Calculated properties

According to r²SCAN-D4//ωB97X-D3(BJ), an intermediate in the gas-phase ligand-exchange reaction MoO2I2 + Al(CH3)2Cl → MoO2ClI + Al(CH3)2I (singlet, both breaking and forming bonds present) (remark: not checked against measurements) has an enthalpy at 298 K relative to the separated reactants of -30.7 kJ/mol.
According to PW6B95-D3(BJ)//ωB97X-D3(BJ), the reactant complex of the gas-phase ligand exchange Cu(Me-amd) + BH3 → CuH + BH2N(C(CH3)(NCH3))(CH3) (singlet; Me-amd: N,N'-dimethylacetamidinate) (remark: not checked against measurements) has an enthalpy at 298 K relative to the separated reactants of -115.5 kJ/mol.
According to ωB97M-V//ωB97X-D3(BJ), the reactant-complex minimum on the gas-phase potential energy surface for HN(CH3)2 + Si(O)(OSiH3)3 → CH3NHCH2 + Si(OH)(OSiH3)3 (doublet; second reactant: a molecular model of a non-bridging oxygen, which is an Si-O radical; surface modeled: silica) (remark: not checked against measurements) has an enthalpy at 298 K relative to the separated reactants of -74.2 kJ/mol.
According to r²SCAN-D4//ωB97X-D3(BJ), the reactant complex of the gas-phase reaction Hf(CH3)2Cp2 + Si(OH)(CH3)(OSiH3)2 → Hf(OSi(CH3)(OSiH3)2)(CH3)Cp2 + CH4 (singlet; second reactant: a molecular model of a silanol beside a methyl; surface modeled: a low-k organosilicate) (remark: not checked against measurements) has an enthalpy at 298 K relative to the separated reactants of -26.7 kJ/mol.
According to PBE0-D3(BJ)//ωB97X-D3(BJ), the gas-phase adduct of TaF5 with H2O2 preceding protonolysis to Ta(OOH)F4 and HF (multiplicity: singlet) (remark: not checked against measurements) has an enthalpy at 298 K relative to the separated reactants of -73.8 kJ/mol.
According to PW6B95-D3(BJ)//ωB97X-D3(BJ), the pre-reaction complex of the gas-phase silylation TaBr5 + Si2H6 → Ta(SiH3)Br4 + SiH3Br (multiplicity: singlet) (remark: not checked against measurements) has an enthalpy at 298 K relative to the separated reactants of -27.6 kJ/mol.
At the ωB97M-V//ωB97X-D3(BJ) level, the reactant complex of the gas-phase ligand exchange Ir(CH2CHCHCH2)Cp + AlH3 → IrH(CH2CHCHCH2) + AlH2Cp (multiplicity: singlet) (remark: not checked against measurements) shows an enthalpy at 298 K relative to the separated reactants of -85.5 kJ/mol.
At the PBE0-D3(BJ)//ωB97X-D3(BJ) level, the product complex of the gas-phase ligand exchange TiBr4 + Al(N(CH3)2)3 → Ti(N(CH3)2)Br3 + Al(N(CH3)2)2Br (multiplicity: singlet) (remark: not checked against measurements) shows an enthalpy at 298 K relative to the separated reactants of -180.9 kJ/mol.
At the PW6B95-D3(BJ)//ωB97X-D3(BJ) level, the reactant complex of the gas-phase abstraction Ir(EtCp)(cod) + CH3 → Ir(cyclo[C(CH2CH2)CHCHCHCH])(cod) + CH4 (doublet; cod: 1,5-cyclooctadiene) (remark: not checked against measurements) shows an enthalpy at 298 K relative to the separated reactants of -2.6 kJ/mol.
At the r²SCAN-D4//ωB97X-D3(BJ) level, the reactant complex of the gas-phase reaction SiCl(CH3)3 + Si(O)(OSiH3)2 → Si(CH3)3(OSiCl(OSiH3)2) (singlet; second reactant: a molecular model of a silanone, which is an Si=O; surface modeled: silica) (remark: not checked against measurements) shows an enthalpy at 298 K relative to the separated reactants of -63.0 kJ/mol.
At the ωB97M-V//ωB97X-D3(BJ) level, an intermediate of the gas-phase ligand exchange Hf(N(CH3)2)4 + AlH3 → HfH(N(CH3)2)3 + AlH2(N(CH3)2) (singlet, both breaking and forming bonds present) (remark: not checked against measurements) shows an enthalpy at 298 K relative to the separated reactants of -164.2 kJ/mol.
At the PW6B95-D3(BJ)//ωB97X-D3(BJ) level, the reactant complex of the gas-phase abstraction Ir(acac)(CO)2 + NH2 → Ir(CH3C(O)CHC(CH2)O)(CO)2 + NH3 (doublet; acac: acetylacetonate) (remark: not checked against measurements) shows an enthalpy at 298 K relative to the separated reactants of -10.8 kJ/mol.